First-principles data

Hf₆PtAu [Pm3̄]
functional: r²SCAN
Hf 5d orbital occupancy per atom: 3.1
barycentre of the filled part of the Hf 5d band referenced to the Fermi energy: -1.58 eV
Pt 5d orbital occupancy per atom: 8.8
barycentre of the filled part of the Pt 5d band referenced to the Fermi energy: -3.74 eV
Au 5d orbital occupancy per atom: 9.4
barycentre of the filled part of the Au 5d band referenced to the Fermi energy: -5.41 eV

Pd3SbTe [Pmc21]
functional: r²SCAN
formation energy: -0.3 eV/atom

CaLa2Ag6 [P6/mmm]
functional: r²SCAN
C11: 97.6 GPa
C12: 74.9 GPa
C13: 40.7 GPa
C33: 47.9 GPa
C44: 16.3 GPa

C₆H₁₆Cl₄N₂Pb [P2₁/c]
functional: r2SCAN+rVV10 shifted to the HSE06 gap
n(589 nm) for E ⊥ bc: 1.76
refractive index nb at 589 nm: 1.77
RI at 589 nm (along c): 1.80

Ag₂Au₃Ge [Cmmm]
functional: r²SCAN
real part ε1 of the complex permittivity for 633 nm light: -18
absorptive part ε2 of the complex permittivity for 633 nm light: 15

TaMoO₄ [Cmmm]
functional: r2SCAN+U
G: 86.8 GPa
E: 231 GPa
Poisson coefficient: 0.33
calculated density: 7.87 g/cc
bulk modulus under hydrostatic loading: 223 GPa
universal elastic anisotropy index: 3.9

CsBeTiTe₃ [P2₁/m]
functional: r2SCAN+rVV10
calculated VBM–CBM gap: 0.0 eV

BiSc₅Se₄ [Immm]
functional: r²SCAN
volume per atom: 22 Å³ per atom

Li₃CuB₃O₇ [P1̄]
functional: r2SCAN+U
first-neighbor distance r(B–O): 1.34 Å
first-neighbor distance r(Cu–O): 1.92 Å
first-neighbor distance r(Li–O): 1.94 Å

ScNi₅Zn₇ [Imm2]
functional: r²SCAN
volume per atom: 13 Å³ per atom

Pb2Ge(SeO3)4 [P21/c]
functional: HSE06
calculated VBM–CBM gap: 4.7 eV
experiment: Pb2Ge(SeO3)4 (monoclinic): band gap 4.1 eV

Cr₄Ir₅Zn [P4/mmm]
functional: r²SCAN
formation energy: -0.2 eV/atom

FrSrAsO4 [P21/m]
functional: r²SCAN
energy spacing of the two uppermost valence bands: 0.00 eV

Sc₃BiSb₂ [Immm]
functional: r2SCAN+rVV10
unscreened plasma energy of the conduction electrons: 2.66 eV
lowest volume plasmon energy Ep: 15.58 eV
opaque-surface solar absorptance α_sol: 55 %
daylight transmittance of a 10 nm film: 27 %
spectral width of the hyperbolic regime: 0.00 eV
average interband ε₂ between 800 and 2500 nm: 12

La2Ir3AgSb4 [P-4m2]
functional: r²SCAN
Im ε_inter at ħω = 0.5 eV: 48
Im ε_inter at ħω = 0.75 eV: 27
Im ε_inter at ħω = 1 eV: 23
Im ε_inter at ħω = 1.25 eV: 19
Im ε_inter at ħω = 1.5 eV: 14
Im ε_inter at ħω = 2 eV: 11

Sc₅Pt₂Au₂ [Cmce]
functional: r²SCAN
density of states at the Fermi energy including spin-orbit interaction: 0.86 per eV per atom